Calculated properties

| Compound | Symmetry | Case | Theory | Surface energy [J/m2] |
|---|---|---|---|---|
| (111) WAl surface | Fd$\bar{3}$m | 10.8 Å film | PET-OMAD-S (machine-learned potential) | 2.31 |